* cubic TiCu3 in Pm-3m, cell parameters taken from TiPd3: HSE06 mean density of states in a window of roughly ±0.2 eV centred on E_F 0.780 states/eV per atom, spin polarization near E_F 48.49 %, largest atomic spin magnetic moment 1.488 μB
* monoclinic Y3LuCo4 in Cm, at 2.5 GPa: r2SCAN mean density of states in a window of roughly ±0.2 eV centred on E_F 0.892 states/eV per atom